Simulation summary

PbTe0.257S0.743 (Fm-3m), random substitutional alloy / hybrid DFT (HSE06) / calculated gap bowing: -0.29 eV
ordered Bi2Se0.5S2.5 (C2/m), (11-2) slab, outermost layer Bi2S2, subsurface SeS, from the bulk band edges / r2SCAN+rVV10 / ionization potential: 5.2 eV
AuAg5Y6 (Cmmm), (001) slab, outermost layer Ag2Au, subsurface 3 Y and, on the other side, outermost layer 3 Y, subsurface 3 Ag / DFT (r2SCAN) / mean surface energy: 1.33 J/m² / mean tensile surface stress averaged over directions: 0.6 N/m
Cu3POSe3 (Cm), (110) slab, outermost layer half a layer of Se, subsurface Cu, from the bulk band edges / DFT (r2SCAN) / ionization potential: 5.0 eV
MgO (Fm-3m), Mg-vacancy-assisted migration of Mg-site Sn, rock-salt, net charge 0 / hybrid DFT (HSE06) / migration barrier (in all three dimensions): 3.03 eV / top of the highest hop in which the guest moves: 3.03 eV
BaHfB2O6 (R-3c), Al_Hf / r2SCAN with HSE06 band edges (remark: further charges may be stable) / unpaired electrons (charge 0): 1 / unpaired electrons (charge -1): 0.00
wurtzite ZnO, Sn_Zn-Ga_Zn / DFT (r2SCAN) / lowest energy found relative to the nearest pair (charge +3, 4.56 Å apart): -0.20 eV
DyPS4 (I4_1/acd), Vac_Dy, site 8a at 0 0.25 0.38 / r2SCAN with HSE06 band edges (remark: further charges may be stable) / unpaired electrons outside 4f shells (charge +1): 0.00 / unpaired electrons outside 4f shells (charge -1): 0.00 / unpaired electrons outside 4f shells (charge -2): 1 / unpaired electrons outside 4f shells (charge -3): 0.00
C4H12CaO10 (P-1), (001) surface, ending in half a plane of O over 2 H, from the bulk band edges / hybrid DFT (HSE06) / ionization potential: 8.0 eV
hcp Al (P63/mmc), dilute Cu solute / DFT (r2SCAN) (remark: it replaces Al) / heat of solution from its element: 0.00 eV / change of volume: -6.1 Å³ per solute atom / strongest binding with a neighbouring vacancy: 0.08 eV
1T-VS2 (P-3m1), dilute Sn solute / r2SCAN+rVV10 (remark: it replaces V) / heat of solution at saturation: 1.09 eV / change of volume: 13.6 Å³ per solute atom
Ta2Li8O9 (P-1), Li_i / r2SCAN with HSE06 band edges (remark: further charges may be stable) / zero phonon line (hole capture at charge 0): 4.82 eV / relaxation energy (hole capture at charge 0): 1.03 eV / mean phonon energy (hole capture at charge 0): 88 meV / lower bound on the Huang Rhys factor (hole capture at charge 0): 11.6 / classical barrier to nonradiative capture (hole capture at charge 0): 3.50 eV / emission peak if radiative (hole capture at charge 0): 3.80 eV
Ca4Rh3H12 (Im-3m), (110) surface, ending in 2 H over Ca2Rh2H2 and, on the other side, ending in 2 H over Ca2RhH2 / DFT (r2SCAN) / mean surface energy: 0.89 J/m² / mean tensile surface stress averaged over directions: 1.5 N/m
ZrO2, O-vacancy-assisted migration of O-site F, monoclinic, triply positive / CCSD(T) embedded in RPA+ (remark: The guest and the vacancy have formal charges of one sign, so they may repel, and be kept together only by the definition; this method missed its lab check) / migration barrier (within the (1 0 0) plane): 1.30 eV
AgRb2Cl3 (Pnma), (100) slab, outermost layer Rb, subsurface Cl, from the bulk band edges / r2SCAN+rVV10 / ionization potential: 5.6 eV
WN2 (Fd-3m), vanadium-on-W substitution / r2SCAN with HSE06 band edges / transition level above valence band (0/-1): 0.57 eV / transition level below conduction band (0/-1): 0.80 eV
NbTi5C5 (C2/m), (20-1) slab, outermost layer Ti3C2, subsurface Ti / DFT (r2SCAN) / work function: 3.9 eV
ZrS2 (R-3m), self-trapped hole (STH) / r2SCAN+rVV10 (remark: no self-trapped carrier was found) / trapping energy: 0.00 eV
ordered GeSe0.75S0.25 (P-1), S–Se antisite pair, charge: 0 / r2SCAN+rVV10 / energy to exchange two nearby atoms: -0.01 eV
SnZnCa (P6_3mc), (0001) slab, outermost layer Ca, subsurface Sn / DFT (r2SCAN) / work function: 2.5 eV
wolframite-type MoMnO4 (P2/c), (001) slab, outermost layer O, subsurface O and MnMo, from the bulk band edges / r2SCAN+U / ionization potential: 6.8 eV
NbAlSr4O8 (P2_1/c), F_O, site 4e at 0.16 0.7 0.02 / r2SCAN with HSE06 band edges (remark: further charges may be stable) / unpaired electrons (charge +1): 0.00 / unpaired electrons (charge 0): 1
Ba3Zn2P4 (C2/m), (010) surface, ending in Ba3Zn2P4 over Ba3Zn2P4 / r2SCAN+rVV10 / surface energy: 0.9 J/m²
GaZr4C3 (P6_3/mmc), (10-10) slab, outermost layer Ga (out of Zr2GaC2), subsurface 2 Zr (out of Zr4C2), 2 C (out of Zr2GaC2), Zr2Ga (out of Zr2GaC2), Zr2C2 (out of Zr4C2), Zr2C2 (out of Zr2GaC2) and Zr2GaC2 / DFT (r2SCAN) / surface energy: 1.9 J/m²
Cs4Re6C4N4S9 (P-1), (100) slab, outermost layer 2 N, subsurface 2 Cs, from the bulk band edges / r2SCAN+rVV10 / electron affinity: 2.8 eV
A-type La2O3, H_i-Ge_La / PBE0 (remark: the host may rearrange around Ge_La–H_i(0)) / binding energy (positive if they attract) (Ge_La(+1) + H_i(-1) → Ge_La–H_i(0)): 0.96 eV
AuAgF4 (I4/mcm), (100) slab, outermost layer 2 F, subsurface AgAu, from the bulk band edges / hybrid DFT (HSE06) / ionization potential: 8.2 eV
Sr3As4 (Fdd2), O_As, site 16b at 0.09 0.33 0.48 / r2SCAN+rVV10 with HSE06 band edges (remark: further charges may be stable) / transition level above valence band (+1/-1): 0.40 eV / transition level below conduction band (+1/-1): 0.75 eV
Ti2O9P2 (P-1), Li_i / hybrid DFT (HSE06) (remark: further charges may be stable) / transition level above valence band (+1/0): 3.74 eV / transition level below conduction band (+1/0): 1.06 eV
TaYSr2O6 (P2_1/c), Ta_Y, in the growth that favours it most / r2SCAN with HSE06 band edges (remark: further charges may be stable) / formation energy with Fermi level in mid gap: -2.64 eV
Ga2Ru (Fddd), (010) slab, outermost layer Ga, subsurface Ru, from the bulk band edges / DFT (r2SCAN) / ionization potential: 4.6 eV
VOSe (P3m1) / r2SCAN+rVV10 / energy of formation: -1.6 eV per atom